Calculated properties

PBEsol on HSE06 geometries run on silicon (Si), Sn on a lattice site neighboring the vacancy, charge +1, spin 1/2, about C2h symmetry, nucleus: Si with 3 Si at 2.35 to 2.39 Å and 1 Sn at 2.87 Å, with the most spin, mean of 2 alike (remark: sensitive to the k-mesh; the isotropic part lacks core polarization) finished: isotropic hyperfine constant a(²⁹Si) = -113 MHz, axial spin-dipolar term b of the ²⁹Si A-tensor (A∥ = a_iso + 2b) = -16.0 MHz